| Formula | Space group | Method | E_form [eV per atom] | observed |
|---|---|---|---|---|
| ordered PbSi1.5Ge1.5 | Cm | DFT (PBEsol) | 0.3 | - |
| Cu2HgBr2ClI | P1 | PET-OMAD-S (machine-learned potential) | -0.4 | - |
| MgPd5 | Cmmm | rMS-RPBEl | -0.3 | - |
| Ca3Pd6SnPb2 | Immm | optB88-vdW | -0.6 | - |
| KSrBiI6 | P312 | r2SCAN+SOC | -1.4 | - |
| calcium carbonate | Ama2 | DFT-LDA | -2.5 | CaCO3 (calcite, R-3c): formation enthalpy -1206 kJ/mol (298 K) |
| InGa3PSbAs2 | Pmm2 | DFT (PBEsol) | -0.2 | - |
| Mg3ScGaO6 | R3m | MACE-MPA-0 (machine-learned potential) | -2.8 | - |